formula; system; method; remark; result
otherwise H-terminated Si(110); "band of the torsion of SiH bonded to Ge (mixed with the bend of H bonded to two Si; one mode per cell) at the reacting site after the step SiH3* → SiH* + H2(g) (at two bonded surface atoms (Ge-SiH3 and Ge-H)), lateral cell size 1.3 nm²"; PBEsol; "not checked against measurements; the product may have lower forms; rough, from few k-points"; infrared intensity (per cell, summed over both in-plane directions) 17 km/mol
α-cristobalite SiO2(101) with a surface NH2 density of 4.9 nm⁻²; band of the bend of NH bonded to Hf and Si (one mode per cell) at the reacting site after the step N-H* + Hf(NEtMe)4 → N-Hf(NEtMe)3* + HNEtMe, lateral cell size 1.6 nm²; PBEsol; "not checked against measurements; one of several forms of this termination; the product may have lower forms"; infrared intensity (per cell, field normal to the surface) 99 km/mol